Computed values

Experimentally, Fe2Nb (P63/mmc) has a = 4.83, c = 7.88 Å (C14 (MgZn2 type)). When C14 Laves phase Fe2Nb (P6_3/mmc) is calculated with DFT (r2SCAN), the lattice constant a is 4.889 Å and the lattice constant c is 7.955 Å.

In experiments on Ta5Ge3 (I4/mcm), a = 6.6, c = 12.01 Å (α, tetragonal). We ran r2SCAN0 on Ta5Ge3 (I4/mcm) and found that its lattice constant a is 6.598 Å and its lattice constant c is 11.975 Å.